DFT results

- W₂Se₃Te, sheet, uniaxially strained in-plane by +1.5%, normal to a shortest lattice vector: PBE0@PBE calculated electronic band gap 2.44 eV
- BaNi2P2O8 (space group R-3): PBE+U enthalpy of formation -2.56 eV atom⁻¹
- cadmium antimonide (CdSb₂) (space group P2₁/m, No. 11): PBEsol crystallographic density Dx 7.200 g/cm^3, mean nearest-neighbour (NN) spacing 2.965 Å, a 5.342 Å, b-axis lattice constant 4.177 Å, lattice parameter c 7.360 Å, lattice angle β of the conventional cell 91.56 deg
- GeSi2C3 (space group P63mc), on the lattice of SnSi2C3: PBEsol Voigt–Reuss–Hill shear modulus 149.9 GPa, E_VRH 323.5 GPa, elastic constant C11 347.9 GPa, elastic constant C12 38.31 GPa, elastic constant C13 3.49 GPa